Calculated properties

Cs4PuF7 in #12 / r2SCAN+U / n(Cs 5p) per atom summed over filled states 5.9 / mean energy of the filled cesium 5p states measured from the valence band edge -8.75 eV / n(Pu 6d) per atom summed over filled states 1.0 / mean energy of the filled plutonium 6d states measured from the valence band edge -5.84 eV / n(Pu 5f) per atom summed over filled states 5.2 / mean energy of the filled plutonium 5f states measured from the valence band edge -0.40 eV
Ca3Au4Ga4 in #71 / DFT (r2SCAN) / n(Au 5d) per atom summed over filled states 9.6 / barycentre of the filled part of the Au 5d band referenced to the Fermi energy -5.21 eV / n(Ga 4s) per atom summed over filled states 1.4 / barycentre of the filled part of the Ga 4s band referenced to the Fermi energy -6.39 eV / n(Ga 4p) per atom summed over filled states 2.6 / barycentre of the filled part of the Ga 4p band referenced to the Fermi energy -3.18 eV
KTi4Cl11 in #1 / r2SCAN+U / n(K 3p) per atom summed over filled states 6.0 / mean energy of the filled potassium 3p states measured from the valence band edge -14.46 eV / n(Ti 3d) per atom summed over filled states 2.5 / mean energy of the filled titanium 3d states measured from the valence band edge -2.57 eV / n(Cl 3p) per atom summed over filled states 5.5 / mean energy of the filled chlorine 3p states measured from the valence band edge -4.31 eV
ScNiPtAl in #216 / DFT (r2SCAN) / n(Sc 3d) per atom summed over filled states 2.0 / barycentre of the filled part of the Sc 3d band referenced to the Fermi energy -2.95 eV / n(Ni 3d) per atom summed over filled states 8.9 / barycentre of the filled part of the Ni 3d band referenced to the Fermi energy -2.01 eV / n(Pt 5d) per atom summed over filled states 9.0 / barycentre of the filled part of the Pt 5d band referenced to the Fermi energy -4.24 eV